Computed values

When rhombohedral lanthanum lutetium aluminum oxide (LaLuAl2O6) (R32, #155) is calculated with SevenNet-0 (machine-learned potential), the E_form is -3.3 eV per atom.
We ran PBE on Ba2HfCrO6 (P4/mmm) and found that its E_form is -2.8 eV per atom.
When tetragonal lead neodymium vanadium oxide (PbNdV2O5) (P4/mmm, #123) is calculated with PBEsol, the E_form is -2.3 eV per atom.
When IrNi2 (I4/mcm) is calculated with PET-OMat-S (machine-learned potential), the E_form is 0.4 eV per atom.
We ran rev-vdW-DF2 on orthorhombic ScBN2 (Pmm2, #25) and found that its E_form is -0.9 eV per atom.
We ran PET-OMat-S (machine-learned potential) on cubic intermetallic CoCu3 (Fm-3m, #225) and found that its E_form is 0.2 eV per atom.
When tetragonal barium mercury hydride (Ba2HgH6) (I4/mmm, #139) is calculated with LDA, the E_form is -0.6 eV per atom.
We ran WC on orthorhombic niobium zirconium titanium silicide (NbZrTi2Si4) (Pmmm, #47) and found that its E_form is -0.5 eV per atom.